First-principles data

Compound & Case & Functional & Remark & N-Si distance in the transition state (breaking bond) [Å] & Magnitude of the transition state's imaginary frequency (rigid slab) [cm-1] & Net Bader charge on the adsorbate in the transition state [e] & Zero-point correction to the forward barrier [eV] \\
\hline
SiF2N(CH3)2(a) → N(CH3)2(a) + SiF2(a) at the Si-terminated Mo5Si3(110) surface & - & rev-vdW-DF2 & - & 2.89 & 137 & -0.77 & -0.07 \\
the reaction SiH3N(CH3)2* → N(CH3)2* + SiH3* on Si-terminated tetragonal MoSi2(112) precovered with 3.6 (Cp) per nm² & 1.65 nm² cell & rev-vdW-DF2 & the layer rearranges into a higher form than its reference, and a lower one may exist; the search may have missed a lower arrangement of the layer & 2.43 & 226 & -0.54 & -0.01 \\